Calculated properties

Task: estimate the GGA-PBEsol result for Y-substituted Pbca ZrO<sub>2</sub> (antipolar orthorhombic), Y/(all cations) = 6.25%, compensating O vacancy site fraction = 1.56% (in-plane cell vectors of the polar phase's (001) plane scaled by -3% biaxial strain, own orientation of lowest energy, one special quasi-random Zr<sub>30</sub>Y<sub>2</sub>O<sub>63</sub> cell) (remark: not checked against measurements).
Answer: relative energy with respect to the ferroelectric Pca2_1 film -75.6 meV per formula unit

Task: estimate the r2SCAN on r2SCAN+rVV10 geometries result for a surface Al atom (bonded to 6 Ni and 3 Al, and to O and C of the adsorbate; 0.1 Å above the adsorbate-free surface's top heavy atom; one of 2 alike) beside intact adsorbed Mo(CO)6 on clean (110) surface of NiAl (surface coverage 1.08 nm⁻²) (remark: at best metastable, as a reacted form is lower).
Answer: atoms-in-molecules (AIM) charge on Al in the ground state 1.83 e and Bader charge of Al with the core hole (hole charge included) 0.47 e

Q: What does r2SCAN+rVV10//rev-vdW-DF2 give for the reaction 3/2 Al(C2H5)3(g) + 1/2 [RhCl(CO)2]2(g) → RhAl(s) + 1/2 Al(C2H5)Cl2(g) + 2 C2H4(g) + 2 C2H6(g) + 2 CO(g) (remark: this method missed its lab check, putting depositions too far uphill)?
A: The reaction energy from total electronic energies is -1.38 eV, the Δ<sub>r</sub>G at 200 °C, p<sub>i</sub> = 1 bar for every gas is -4.35 eV, the Δ<sub>r</sub>G at 300 °C, p<sub>i</sub> = 1 bar for every gas is -4.93 eV and the Δ<sub>r</sub>G at 400 °C, p<sub>i</sub> = 1 bar for every gas is -5.48 eV.

Task: estimate the ωB97X-D3(BJ) result for gaseous SnH⁺ (singlet, cation of: tin monohydride).
Answer: Sn-H internuclear distance 1.748 Å

Task: estimate the r2SCAN+rVV10 result for an unsupported 6-cation-layer HfO<sub>2</sub> (100) slab cleaved from the monoclinic P21/c phase (O adatoms bound as peroxide, 2 per 27 Å² on each surface) (remark: not checked against measurements; rough).
Answer: triplet energy relative to the singlet 3.3 eV

Task: estimate the r2SCAN+rVV10 result for hexagonal wurtzite AlN with 4.17% anion-site As doping (relaxed lattice, Al<sub>48</sub>N<sub>46</sub>As<sub>2</sub> simulation cell, single ferroelectric domain).
Answer: frozen-ion piezoelectric constant e33 -0.44 C/m2, e33 − e33^(0), with e33^(0) the clamped-ion term 1.87 C/m2 and clamped-ion elastic constant C33 457 GPa

Task: estimate the GGA-PBEsol result for the band of the Si-O stretch of O bonded to two Si (mixed with the O-Si stretch of SiH3 bonded to O; one mode per cell) at the reacting site after the step O-H* + SiH3(NiPr2) → O-SiH3* + HNiPr2 on amorphous SiO<sub>2</sub> with 4.1 OH/nm² (simulation cell of 1.5 nm²) (remark: such values missed their lab check in r2SCAN+rVV10; one small patch, and a learned potential made the glass; the product may have lower forms).
Answer: band position (harmonic approximation) 1101 cm-1

Task: estimate the transition-state theory on ωB97M-V//r2SCAN+rVV10 result for Mo(CO)6 adsorbed on a full inhibitor layer of (dimethylamino)dimethyl(octyl)silane (bound by SiMe2(nOct)(NMe2) + H* → SiC10H23* + C2H7N; 2.7 per nm²) on amorphous Al<sub>2</sub>O<sub>3</sub> with 7.2 OH/nm² (supercell area of 1.11 nm²) (remark: not checked against measurements; one patch of a glass that a learned potential made; the slab has a lower form; with estimated vibrations).
Answer: Arrhenius activation energy for molecular desorption (250 °C) 0.66 eV, log10(k<sub>des</sub>/s⁻¹) for molecular desorption at 150 °C 8.6, log10(k<sub>des</sub>/s⁻¹) for molecular desorption at 250 °C 10.1 and log10(k<sub>des</sub>/s⁻¹) for molecular desorption at 350 °C 11.1

Q: What does PBE0-D3(BJ)//ωB97X-D3(BJ) give for the gas-phase dissociative ionization e⁻ + InH2Ph → InH2 + Ph⁺ + 2 e⁻ (remark: not checked against measurements)?
A: The 0 K thermochemical threshold energy is 11.31 eV.

Task: estimate the optB88-vdW//r2SCAN+rVV10 result for the reaction RuCpEt(CO)2 → C9H9O2Ru* + H* (by C-H scission; RuCpEt(CO)2 = dicarbonyl(cyclopentadienyl)(ethyl)ruthenium) on bare Pt(111) (1.07 nm² cell) (remark: r2SCAN+rVV10 missed its lab check on barriers; its electronic state is in doubt).
Answer: E<sub>a</sub> from the adsorbed state 0.76 eV and transition-state energy relative to the separated reactants -1.41 eV

Q: What does HSE06-D3(BJ)//r2SCAN+rVV10 give for the reaction Si3H8(g) + H* → SiH3* + Si2H6(g) (exchange with a surface group; the molecule's Si atom gives one of its own H atoms to the leaving group, and takes the surface's) at a surface Si atom on strained Si(001)-2x1:H (−3.0% in-plane, negative for compression) (surface supercell of 2.22 nm²) (remark: not checked against measurements; a higher saddle may lie on the way; a lower path may exist)?
A: The activation barrier from the adsorbed state is 1.99 eV, the transition-state energy relative to the separated reactants is 1.37 eV, the E<sub>a</sub>,rev (from adsorbed products) is 2.13 eV and the overall activation energy, largest rise from any state to a later one, with desorption included is 1.99 eV.

Task: estimate the a mean-field microkinetic model on r2SCAN+rVV10//rev-vdW-DF2 (worse than guessing on published processes) result for thermal ALD of Mo on Mo(110) from MoO2Br2, then CH3CH2I, then H2 (doses: 10 Pa for 2 s then 100 Pa for 10 s then 100 Pa for 10 s, with 5 s purges) (remark: this model missed its lab check; saturation is unsure, as dense layers rebuild the surface; no growth of Mo, with solid MoO2 favoured; that may be false, as this functional puts deposition too far uphill).
Answer: net Mo growth per cycle at 400 °C 0.00 atoms/nm²

Q: What does RPBE//rev-vdW-DF2 give for the reaction CH2OH* → HCHO* + H* on Cu(111) (remark: not checked against measurements)?
A: The reaction energy for separately adsorbed reactants and products is 0.07 eV.

Q: What does LAK on r2SCAN geometries give for a Zn atom (bonded to 4 O at 1.90 to 2.25 Å) in amorphous InGaZnO4 (defect-free, quenched sample 4) (remark: such values missed their lab check; a learned potential made the glass; the sign means little, as η is near 1)?
A: The ⁶⁷Zn C_Q is 27.6 MHz.

Q: What does DD-PBE0 on HSE06 geometries give for Zn replacing In in cubic indium oxide (charge +1, spin 1, on the In site with 6 O at a mean 2.19 Å, about C2 symmetry, nucleus: O with 4 In at 2.14 to 2.29 Å, 2.66 Å from the atom with the most spin, mean of 2 alike) (remark: a lower, rearranged state exists)?
A: The ¹⁷O Fermi contact term is -6.35 MHz, the anisotropic ¹⁷O hyperfine coupling constant b (A∥ = a + 2b) is -8.74 MHz, the quadrupolar coupling constant χ of oxygen-17 is -1.42 MHz and the integrated spin magnetization in the atom's Voronoi volume is 0.099 electrons.

Task: estimate the ωB97M-V/SMD//B3LYP-D4 with no outer waters result for [Ag(S<sub>2</sub>O<sub>3</sub>)<sub>2</sub>]3- in aqueous media (linear, singlet, ligand bound by 2 S; ligand, in any protonation state: thiosulfate).
Answer: IAO charge on Ag 0.51 e and mean intrinsic atomic orbital (IAO) charge per S<sub>2</sub>O<sub>3</sub> ligand -1.75 e

Task: estimate the DD-RSH-CAM result for Mn at an interstitial site in rutile tin dioxide (#136) (remark: a lower state may be missing; this method missed its lab check on levels).
Answer: free-to-bound emission linewidth at room temperature (hole capture in charge state +2) 0.79 eV

Task: estimate the r²SCAN result for interfacial Ti in the coincidence cell of Cu(111) on Ta-terminated trigonal Ta<sub>2</sub>N(0001) (solute on the most open Cu site, one per 0.72 nm², 13:9 cell match, 13.9° rotation, Ta<sub>2</sub>N strain -1.2% and -1.2%) (remark: not checked against measurements; an idealized interface, with no sites tried inside the Ta2N).
Answer: segregation energy relative to a substitutional site in bulk Cu (negative = favorable segregation) -0.40 eV

Task: estimate the r²SCAN result for a Zn atom (bonded to 4 O at 1.92 to 2.06 Å) in amorphous In-Ga-Zn-O (In:Ga:Zn = 10:1:1) (sample 4, generated by quenching, no defect introduced) (remark: such values missed their lab check; a learned potential made the glass).
Answer: ⁶⁷Zn C_Q 17.2 MHz and electric field gradient asymmetry parameter 0.56

Task: estimate the optB88-vdW//rev-vdW-DF2 result for the surface reaction CCN(ads) → CN(ads) + C(ads) on Ni-terminated δ-Ni<sub>2</sub>Si(100) (indexed with b < a < c) (remark: the same calculation in rev-vdW-DF2 missed its lab check).
Answer: transition-state energy relative to the adsorbed reactant 1.10 eV

Q: What does ωB97M-V/SMD//B3LYP-D4 give for aqueous-phase Si–N bond cleavage by H2O, aided by H<sub>3</sub>PO<sub>4</sub>, in the SiO_xN_y model cluster Si(OSiH<sub>3</sub>)(NH<sub>2</sub>)<sub>2</sub>-NHSiH<sub>3</sub> (3 additional explicit waters, etchant concentration 1 mol/L, associative mechanism, alternative to the lowest-energy path located) (remark: this method missed its lab check; ωB97M-V's Si-N barriers are far below those from measured etch rates)?
A: The effective activation Gibbs energy at 25 °C (maximum rise above the lowest preceding minimum, reactants included) is 94.3 kJ/mol.

Task: estimate the dielectric-dependent range-separated hybrid r2SCAN result for an adsorbed Se adatom on a free-standing pentagonal PdSe<sub>2</sub> sheet one layer thick (remark: such values missed their lab check).
Answer: (0/-1) thermodynamic transition level above the valence band edge 2.50 eV, (0/-1) thermodynamic transition level below the conduction band edge 0.31 eV and Fermi-level position of the 0/-1 charge-state transition, with the vacuum level as zero -3.80 eV

Task: estimate the r²SCAN result for the vacancy–B complex (V<sub>Al</sub>–B<sub>Al</sub>) in 2H-aluminum nitride (charge -3, atom: B with 4 N at 1.50 to 1.76 Å, part of the defect).
Answer: QTAIM atomic charge of B in the ground state 2.14 e

Task: estimate the transition-state theory on optB88-vdW//r2SCAN+rVV10 result for the reaction N-H* + Si3H8 → N-SiH(SiH3)2* + H2 on amorphous Si<sub>3</sub>N<sub>4</sub> with 4.3 NH<sub>2</sub> and 4.3 NH per 100 Å² of surface (1.16 nm² surface unit cell, gas-phase pressure of 10 Pa) (remark: r2SCAN+rVV10 missed its lab check on sticking probabilities; a higher saddle may lie on the way; a lower path may exist; its edge-sharing tetrahedra may be unusually reactive; one patch of a glass that a learned potential made; the slab has a lower form; with estimated vibrations).
Answer: log10 of the net rate per site in s⁻¹ at 150 °C, ignoring competing reactions -10.8, log10 of the net rate per site in s⁻¹ at 250 °C, ignoring competing reactions -9.1, log10 of the net rate per site in s⁻¹ at 350 °C, ignoring competing reactions -7.9 and log10 of the net rate per site in s⁻¹ at 450 °C, ignoring competing reactions -7.1

Q: What does r2SCAN + Boltzmann transport with a constant relaxation time give for fcc La (Fm-3m) (r2SCAN structure) (remark: this method missed its lab check on Hall coefficients for a constant mean free path; the structure isn't fully relaxed; the lattice has imaginary phonons at 295 K in one or more functionals)?
A: The ordinary Hall effect (OHE) coefficient at 295 K (weak field, negative for electrons) is -0.289 ×10⁻¹⁰ m³/C.

Q: What does RPBE on rescaled r2SCAN geometries give for a free-standing 1.3 nm thick (110) film of scandium trialuminide (#221) (9-atomic-layer slab with two Al-terminated surfaces) (remark: this method missed its lab check on elements' work functions)?
A: The electron work function is 4.02 eV.

Task: estimate the ωB97M-V without VV10//ωB97X-D3(BJ) result for gaseous ZnPh (name: phenylzinc).
Answer: molecular dipole moment 0.07 D

Task: estimate the transition-state theory on r2SCAN+rVV10 (no better than guessing on published processes) result for the initial uptake of tetrakis(dimethylamido)hafnium after the inhibitor (dimethylamino)trimethylsilane (100 Pa; a full layer wherever it stays) on Si0.5Ge0.5(100)-(2×1), with one H on each dimer atom versus amorphous HfO2 with 6.7 OH per nm² (10 Pa precursor partial pressure) (remark: this method missed its lab check on sticking probabilities; first steps on ideal surfaces, not a film's selectivity; one patch of a glass that a learned potential made; the limits are for a further step that takes 1 s or no time; this approach missed its lab check on selectivity; uptake on H-terminated SiGe may be too low; uptake on HfO2 is rough).
Answer: lower bound on log10 of the ratio of the uptake rate on H-terminated SiGe to that on HfO<sub>2</sub> at 150 °C 1.9, lower bound on log10 of the ratio of the uptake rate on H-terminated SiGe to that on HfO<sub>2</sub> at 250 °C 2.5, upper limit of log10 uptake-rate selectivity for H-terminated SiGe over HfO<sub>2</sub> at 150 °C 14.9 and upper limit of log10 uptake-rate selectivity for H-terminated SiGe over HfO<sub>2</sub> at 250 °C 13.1

Task: estimate the HSE result for Co at an interstitial site in 4H-silicon carbide (global-minimum configuration found for each charge state) (remark: not checked against measurements).
Answer: lowest principal value of the force dipole tensor at defect charge q = +1, Fermi level at the top of the valence band (positive when it dilates the crystal) 5.3 eV, elastic dipole tensor, middle principal component, q = +1, E<sub>F</sub> at VBM, positive if the defect expands the lattice 14.5 eV and largest eigenvalue of the defect force-dipole tensor at charge +1, with the Fermi level at the valence band edge (positive when the defect expands the lattice) 14.5 eV

Task: estimate the optB88-vdW//r2SCAN+rVV10 result for the reaction O-H* + HfCp2Me2 → O-Hf(C5H5)2Me* + CH4 (HfCp2Me2 = bis(cyclopentadienyl)dimethylhafnium) on Cu<sub>2</sub>O(100) with a bridging OH density of 5.6 nm⁻², as a model of the native oxide on Cu (supercell area of 1.43 nm²) (remark: not checked against measurements).
Answer: reaction energy with the products still adsorbed, referenced to the separated reactants -2.69 eV, overall reaction energy, separated reactants to separated products -2.44 eV and energy cost of desorbing the volatile by-product 0.25 eV

Task: estimate the HSE06 + transition-state theory with r2SCAN prefactors result for oxygen vacancy in amorphous In–Zn–O (In:Zn = 1:2) (structure 2, 156 atoms per cell) (remark: a learned potential made the glass; not checked against measurements; corrected for the glass's own relaxation).
Answer: log10 diffusion coefficient (cm²/s) of the defect with charge +2 at T = 100 °C -15.9, log10 diffusion coefficient (cm²/s) of the defect with charge +2 at T = 200 °C -12.7, log10 diffusion coefficient (cm²/s) of the defect with charge +2 at T = 300 °C -10.5 and log10 diffusion coefficient (cm²/s) of the defect with charge +2 at T = 400 °C -9.1

Task: estimate the LDA result for gadolinium-doped wurtzite GaN (4.17% of cation sites) (zero stress, one Ga<sub>46</sub>Gd<sub>2</sub>N<sub>48</sub> special quasirandom structure (SQS), single-domain) (remark: not checked against measurements).
Answer: second-order elastic constant C11 342 GPa, second-order elastic constant C12 137 GPa, second-order elastic constant C13 107 GPa, second-order elastic constant C33 372 GPa and second-order elastic constant C44 89 GPa